Simulation summary

Ti3SnO7 (space group P21/m) by GW (G0W0@r2SCAN) → QP weight at the VBM 0.76, quasiparticle renormalization factor Z at the CBM 0.73
BaYCuTe3 (space group Cmcm) by GW (G0W0@r2SCAN) → QP weight at the VBM 0.75, quasiparticle renormalization factor Z at the CBM 0.78